Computed values

According to LAK with a full core hole on r2SCAN geometries, an O atom (neighbours Ga at 1.82 Å (which has 4 O), Ga at 1.84 Å (4 O), Zn at 1.97 Å (3 O); 2.66 Å from the defect) at an O vacancy (charge 0; the missing O was bonded to 2 Ga and 2 Zn; nearest metals Ga at 1.2 Å, Zn at 1.8 Å, Zn at 1.9 Å, Ga at 2.6 Å and Ga at 2.9 Å) in amorphous InGaZnO4 of low density (5.53 g/cm³) (remark: such values missed their lab check; a learned potential made the glass) has a shift in the O K-edge absorption threshold with respect to the same atom without the defect of 0.05 eV and an O K-edge XAS spectral centroid relative to that of the same atom in the absence of the defect of -0.13 eV.